{"compound": "Pt diffusion in bulk hcp Ru", "method": "DFT (r2SCAN)", "remark": "this method missed its lab check", "energy barrier for migration of the pair formed by Pt on a Ru site and a Ru vacancy [eV]": 2.43}